DFT results

When tetragonal Rb4Si5O12 (#86) is calculated with DFT (r2SCAN), the shear modulus is 16 GPa and the Young's modulus is 39 GPa.
We ran perturbation theory (r²SCAN) on Rb4Zn6Ga4SnSb12 (I-43m) (temperature: 600, bands: hse06, carriers: holes, doping: 19) and found that its electronic permittivity, as AMSET was given it is 13.9.
When an orthorhombic BiMo3Te3(103) slab (#74) is calculated with r²SCAN+rVV10, the surface energy is 0.26 J/m².
When monoclinic lithium metaborate (LiBO2) (#12) is calculated with DFT (r2SCAN), the density is 2.13 g/cm³, the energy above competing phases is 237 meV/atom and the cohesive energy is 5.69 eV/atom. Measurements on LiBO2 (phase not stated) find a density of 2.18 g/cm³ (298 K, monoclinic).
We ran r²SCAN+rVV10 on tetragonal lanthanum ditelluride (LaTe2) (#129) and found that its shear modulus is 28 GPa and its Young's modulus is 72 GPa.
We ran DFT (r2SCAN) on hexagonal Ta3W2B12 (#191) and found that its volume is 9.2 Å³ per atom.
When a uvarovite garnet Ca3Cr2Si3O12(110) slab is calculated with DFT (r2SCAN), the ionization potential is 4.72 eV.
We ran anisotropic Eliashberg theory in r²SCAN on tetragonal Ti2MoZn (#123) (spin-orbit: if heavy) and found that its superconducting temperature by anisotropic Eliashberg theory in r2SCAN, with any correction for spin-orbit coupling is 3.7 K.
We ran DFT (r2SCAN) on an orthorhombic AgMg2InS4(201) slab (#65) and found that its ionization potential is 5.04 eV.
We ran r²SCAN+rVV10 on Na3W2O7 (P42/mnm) and found that its density is 6.33 g/cm³, its energy above competing phases is 39 meV/atom, its cohesive energy is 5.65 eV/atom and its states at Fermi level is 0.22 per eV per atom.
When rhombohedral KAcTe2 (#166) is calculated with hybrid DFT (HSE06), the calculated least direct gap is 2.98 eV and the calculated band gap with spin-orbit coupling is 2.20 eV.
We ran DFT (r2SCAN) on rhombohedral AuSiP (#160) and found that its formation energy is -0.24 eV per atom.
When orthorhombic MoNi (#51) is calculated with DFT (PBEsol), the density is 10.12 g/cm³, the energy above competing phases is 37 meV/atom and the states at Fermi level is 0.86 per eV per atom.
We ran DFT (r2SCAN) on NaIn4 (I4/mmm) and found that its net magnetic moment is 0.00 μB per atom.
We ran DFT (r2SCAN) on hexagonal Mg3InB4 (#187) and found that its bulk modulus is 105 GPa.
We ran r²SCAN+U on tetragonal NiNbSbO6 (#113) and found that its bulk modulus is 191 GPa.